Calculated properties

* HgCr2O4 (Fd-3m): r2SCAN+U magnetic moment 0.9 μB/atom
* Ti3Mo2Zn (P-3m1): r2SCAN magnetic moment 0.0 μB/atom